First-principles data

Task: estimate the rev-vdW-DF2 result for PbSeSr4Te4 (Cm) (remark: doubtful: it includes the strain energy of another functional's geometry).
Answer: formation energy referenced to the I4/m phases of Sr4PbSe5 and Sr4PbTe5 11.57 meV per atom

Task: estimate the rev-vdW-DF2 result for PbSe2Sr4Te3 (Cm) (remark: doubtful: it includes the strain energy of another functional's geometry).
Answer: formation energy referenced to the I4/m phases of Sr4PbSe5 and Sr4PbTe5 17.57 meV per atom